First-principles data

1. TiAuIn$_2$ (space group #123), neutral In-on-Au antisite defect, 32-atom supercell, referenced to the pure elements: r2SCAN defect formation energy 0.58 eV
2. YMn₂Si₂ (space group I4/mmm, no. 139), (100) surface plane, 7.7 Å film: PBEsol calculated VBM–CBM gap 0.00 eV
3. BaSrOsRhO$_6$ (space group #146): r2SCAN electronic DOS in a window of about ±0.4 eV centered on the Fermi energy 0.132 states/eV per atom, near-E$_F$ spin polarization 37.18 %, largest atomic spin magnetic moment 1.894 μB, formation energy referenced to the R$\bar{3}$ phases of Sr$_2$OsRhO$_6$ and Ba$_2$OsRhO$_6$ 10.54 meV/atom
4. AgAlO2 (space group Pna21), (100) surface, 10.7 Å film: HSE06 surface formation energy 1.13 J m-2
5. Mg6Sn5Bi (space group Immm): PBEsol (remark: without LO-TO splitting) highest-frequency Γ mode without LO–TO splitting 191 cm⁻¹
6. Nb$_5$Au$_2$ (space group #139), neutral Nb-on-Au antisite defect, calculated in a cell of 35 atoms: HISS electronic DOS in a window of about ±0.4 eV centered on the Fermi energy 0.695 states/eV per atom
7. Mg$_7$Pt$_2$Au$_2$ (space group #44): HSE12 electronic DOS in a window of about ±0.4 eV centered on the Fermi energy 0.258 states/eV per atom
8. ScBiS$_3$ (space group #11), (100) slab, 18.3-Å-thick slab: r2SCAN surface formation energy 0.61 J m-2
9. CaSc$_2$Pt$_3$ (space group #123): LDA electronic DOS in a window of about ±0.2 eV centered on the Fermi energy 0.545 states/eV per atom
10. Sc$_2$Bi$_2$Sb$_2$Te$_9$ (space group #8): HSE03 calculated minimum vertical band gap 1.041 eV
11. ScZrSnC (space group #187): r2SCAN+D3(BJ) electronic DOS in a window of about ±0.4 eV centered on the Fermi energy 0.341 states/eV per atom
12. Co$_3$Pd (space group #139), (100) slab, 7.2-Å-thick slab: LDA magnetic moment 1.45 μB/atom
13. ZrSi2-type HfSi$_2$, Si-site Ga (next to 6 Hf and 2 Si), 5% Ga doping: r2SCAN electronic DOS in a window of about ±0.4 eV centered on the Fermi energy 0.208 states/eV per atom
14. InTe (space group #12), In-site Pb (site 2 of 3), substitution level 1/18: PET-OMat-S+D3(BJ) (machine-learned potential) energy of substitution 0.76 eV
15. TaWS$_2$Se$_2$, Se-site Br (next to 1 Ta and 2 W) in a sheet, substitution level 1/12: r2SCAN+SOC electronic DOS in a window of about ±0.4 eV centered on the Fermi energy 0.347 states/eV per atom
16. TiCu6GeSe8 (space group I-4m2), neutral Cu-on-Se antisite (next to 3 Cu and 1 Ge), 32-atom cell, from the pure elements: r2SCAN (remark: doubtful: it includes the strain energy of another functional's geometry) defect formation energy 2.27 eV
17. CrRh (space group Cmmm): r2SCAN+rVV10 cell volume per atom 12.5 Å^3/atom
18. Cu$_3$Ge (space group #221), (311) slab, 11.0-Å-thick slab: HISS workfunction 4.47 eV [observed: Cu3Ge (ε1, orthorhombic, Pmmn): work function 4.47 eV (film, epitaxial on c-plane sapphire, average, calibrated against HOPG, KPFM)]
19. Pt$_2$AgS$_4$ (space group #10), S-site Br (next to 2 Ag and 2 Pt), substitution level 1/16: r2SCAN unit cell dimension a 6.322 angstrom, b-axis lattice constant 7.239 angstrom, lattice constant c 6.806 angstrom, ⟨d⟩ from the doped site to its 4 NNs 2.773 angstrom, relative change in volume per atom 1.940 %
20. V (space group Im-3m), Ni substituting for V, 1 in 32: HSE06 electronic DOS in a window of about ±0.4 eV centered on the Fermi energy 1.116 states/eV per atom
21. theta-Al$_2$O$_3$, Al-site Ag (6-fold site), substitution level 1/12: r2SCAN unit cell dimension a 11.93 angstrom, b-axis lattice constant 2.954 angstrom, lattice constant c 5.666 angstrom, ⟨d⟩ from the doped site to its 6 NNs 2.138 angstrom, relative change in volume per atom 3.632 %
22. ordered Ba$_{0.25}$Sr$_{0.75}$S (space group #123), (110) slab, 9.1-Å-thick slab: r2SCAN+D3(BJ) electron affinity 1.71 eV
23. Cr$_2$AlC MAX phase (space group #194), Cr-site Pd, substitution level 1/16: r2SCAN (remark: doubtful) electronic DOS in a window of about ±0.4 eV centered on the Fermi energy 0.548 states/eV per atom, near-E$_F$ spin polarization 18.72 %, net spin magnetisation per cell 13.81 μB, largest atomic spin magnetic moment 1.888 μB
24. KScSe$_2$ (space group #166), (11$\bar{2}$0) slab, 9.9-Å-thick slab: HSE06 average nearest-neighbour interatomic distance 2.789 angstrom, film thickness (nucleus to nucleus) 8.793 angstrom, shortest interatomic distance d$_{min}$ 2.559 angstrom
25. Mg$_4$La$_2$PtPd (space group #38), (010) slab, 6.4-Å-thick slab: r2SCAN average nearest-neighbour interatomic distance 2.763 angstrom, film thickness (nucleus to nucleus) 4.292 angstrom, shortest interatomic distance d$_{min}$ 2.657 angstrom
26. La$_3$Co$_2$Ni$_4$ (space group #12): PBEsol electronic DOS in a window of about ±0.4 eV centered on the Fermi energy 0.908 states/eV per atom
27. Zn$_2$ZrSn$_3$O$_{10}$ (space group #8): rigid-ion Morse (force field) cell volume per atom 13.1 Å^3/atom
28. LaAgF4 (space group P4/mmm): PBEsol bulk modulus B$_0$ 74 GPa
29. Ce$_2$Ru$_2$Al, (010)-cut slab, ca. 10 Å thick, outermost cerium exchanged for lutetium: r2SCAN calculated VBM–CBM gap 0.00 eV
30. MgSe (space group #160), Se-site I (site 3 of 3), substitution level 1/12: r2SCAN unit cell dimension a 4.255 angstrom, lattice constant c 31.04 angstrom, ⟨d⟩ from the doped site to its 4 NNs 3.059 angstrom, relative change in volume per atom 2.801 %
31. TiTaCr$_4$ (space group #216), Ti-site Zr, substitution level 1/4: HSE06 electronic DOS in a window of about ±0.4 eV centered on the Fermi energy 0.408 states/eV per atom
32. PbSe (space group #164), neutral vacancy on the Se sublattice, calculated in a cell of 36 atoms: rSCAN (remark: doubtful: the cells may differ in a second way, such as a distortion that only some of them made, so their differences needn't come from the stated change) calculated widest gap in the density of states around E$_F$ 0.206 eV, calculated energy gap between occupied and unoccupied states 0.206 eV [observed: undoped PbSe (Fm-3m): band gap 0.28 eV (300 K)]